Calculated properties

## germanium (111), monolayer hydrogen-terminated (one H per top Ge atom), after 7.2 H per nm² are replaced by fluorine, surface unit cell of 1.25 nm²
rev-vdW-DF2//r²SCAN+rVV10 results
remark: r2SCAN+rVV10 missed its lab check on level shifts
shift of the vacuum level from the unmodified surface, relative to the potential deep in the slab: 2.72 eV

## initially clean diamond(100)-(2×1) with symmetric dimers after adsorption of 4.0 Cl atoms per nm², surface unit cell of 1.01 nm²
RPBE//r²SCAN+rVV10 results
remark: r2SCAN+rVV10 missed its lab check on level shifts; r2SCAN+rVV10's magnetism here may be an artefact
shift of the vacuum level from the unmodified surface, relative to the potential deep in the slab: 0.08 eV